We ran G₀W₀@r2SCAN + r2SCAN relaxation energies on a cerium dopant on a lithium site in ferroelectric LiNbO3 (remark: a charge may not be stable; less sure for a partly filled d or f shell; the host's gap is unsure; a doubtful quasiparticle; not converged with the cell's size; not checked against measurements) and found that its (+2/+1) CTL above the VBM is 4.51 eV.

When a germanium dopant on a zirconium site in monoclinic ZrO2 (net spin 0 μB at charge 0 and 1 μB at charge -1) is calculated with DD-r2SCAN (remark: one charge is never the lowest (negative U)), the (0/-1) CTL above the VBM is 4.38 eV and the (0/-1) CTL below the CBM is 1.63 eV.

We ran rev-vdW-DF2 on a V atom in place of W in an isolated WSe2 monolayer (2H polytype) with both in-plane lattice constants expanded by 4% (remark: such values missed their lab check) and found that its (0/-1) CTL above the VBM is 0.49 eV, its (0/-1) CTL below the CBM is 0.61 eV and its vacuum-aligned ε(0/-1) is -4.94 eV.

When boron at an interstitial site in MgAl2O4 spinel (space group Fd-3m) is calculated with DFT-HSE06 (remark: a lower state may be missing; the host's gap may be too narrow; this method missed its lab check), the (+3/+1) CTL above the VBM is 4.52 eV, the (+3/+1) CTL below the CBM is 2.66 eV, the (+1/0) CTL above the VBM is 5.28 eV, the (+1/0) CTL below the CBM is 1.90 eV, the (0/-1) CTL above the VBM is 5.83 eV and the (0/-1) CTL below the CBM is 1.36 eV.